Computed values

Calculations on the (110) surface of Sc2Ag2Al (Cmmm) (4.2 Å film) with vdW-DF3-opt1 yield a workfunction of 3.71 eV.